First-principles data

Q: What does PBEsol+DMFT give for Zr2NiAs4 in P-4m2?
A: The maximum PM-phase persistent d-shell moment is 0.004 μ_B, the largest instantaneous d-electron local moment is 0.968 μ_B and the quasiparticle mass renormalisation is 1.043.

Task: estimate the PBEsol+DMFT result for La₃FeBi in No. 160 (+2% biaxial strain in the (0001) plane).
Answer: maximum PM-phase persistent d-shell moment 0.157 μ_B, largest instantaneous d-electron local moment 1.704 μ_B and quasiparticle mass renormalisation 1.076

Task: estimate the PBEsol+DMFT result for ZrNi₂P₂ in No. 139.
Answer: maximum PM-phase persistent d-shell moment 0.021 μ_B, largest instantaneous d-electron local moment 0.952 μ_B and quasiparticle mass renormalisation 1.075

Q: What does PBEsol+DMFT give for LaCo₂GeP in No. 107?
A: The maximum PM-phase persistent d-shell moment is 0.431 μ_B, the largest instantaneous d-electron local moment is 1.432 μ_B and the quasiparticle mass renormalisation is 1.762.

Q: What does PBEsol+DMFT give for stannite-type Cu₂MnGeSe₄?
A: The maximum PM-phase persistent d-shell moment is 4.474 μ_B and the largest instantaneous d-electron local moment is 4.519 μ_B.

Q: What does PBEsol+DMFT give for epsilon-Ti₂N (-3% biaxial strain in the (110) plane)?
A: The maximum PM-phase persistent d-shell moment is 0.060 μ_B, the largest instantaneous d-electron local moment is 1.568 μ_B and the quasiparticle mass renormalisation is 1.170.

Q: What does PBEsol+DMFT give for Pd₂Tl₃ in No. 164 (-0.8% biaxial strain in the (10-10) plane)?
A: The maximum PM-phase persistent d-shell moment is 0.000 μ_B, the largest instantaneous d-electron local moment is 0.671 μ_B and the quasiparticle mass renormalisation is 1.011.

Q: What does PBEsol+DMFT give for L10 MnPd (+1% uniaxial strain along [001])?
A: The maximum PM-phase persistent d-shell moment is 3.965 μ_B and the largest instantaneous d-electron local moment is 4.048 μ_B.

Task: estimate the PBEsol+DMFT result for Ni3Pd in I4/mmm (on the lattice of Pt3Pd).
Answer: maximum PM-phase persistent d-shell moment 0.846 μ_B, largest instantaneous d-electron local moment 1.057 μ_B and quasiparticle mass renormalisation 8.078

Q: What does PBEsol+DMFT give for Fe2BC in Amm2?
A: The maximum PM-phase persistent d-shell moment is 1.274 μ_B, the largest instantaneous d-electron local moment is 2.119 μ_B and the quasiparticle mass renormalisation is 2.795.

Task: estimate the PBEsol+DMFT result for NiO2 in R-3m.
Answer: maximum PM-phase persistent d-shell moment 0.000 μ_B and largest instantaneous d-electron local moment 1.190 μ_B

Q: What does PBEsol+DMFT give for MoFe₂Ni in No. 123 (at 2.5 GPa)?
A: The maximum PM-phase persistent d-shell moment is 0.771 μ_B, the largest instantaneous d-electron local moment is 1.957 μ_B and the quasiparticle mass renormalisation is 2.038.

Task: estimate the PBEsol+DMFT result for Ti₂ZrVGe₂ in No. 115 (-1% biaxial strain in the (001) plane).
Answer: maximum PM-phase persistent d-shell moment 0.446 μ_B, largest instantaneous d-electron local moment 1.945 μ_B and quasiparticle mass renormalisation 1.277

Task: estimate the PBEsol+DMFT result for Sr₂Cu₃O₅ in No. 65.
Answer: maximum PM-phase persistent d-shell moment 0.347 μ_B, largest instantaneous d-electron local moment 0.907 μ_B and quasiparticle mass renormalisation 3.179

Q: What does PBEsol+DMFT give for NbVRu in I4mm?
A: The maximum PM-phase persistent d-shell moment is 0.264 μ_B, the largest instantaneous d-electron local moment is 1.863 μ_B and the quasiparticle mass renormalisation is 1.247.

Task: estimate the PBEsol+DMFT result for Ta₂Co in No. 140 (-2% biaxial strain in the (001) plane).
Answer: maximum PM-phase persistent d-shell moment 0.089 μ_B, largest instantaneous d-electron local moment 1.424 μ_B and quasiparticle mass renormalisation 1.067